Computed values

When a C dopant on a Si site (CSi) in beta-silicon nitride (charge +1, spin 1/2, about Cs symmetry, nucleus: N with 2 Si at 1.72 to 1.73 Å, with the most spin) is calculated with r²SCAN on HSE06 geometries, the quadrupole coupling eQVzz/h of ¹⁴N is 4.83 MHz and the net spin on the atom (in its Voronoi cell) is 0.756 electrons.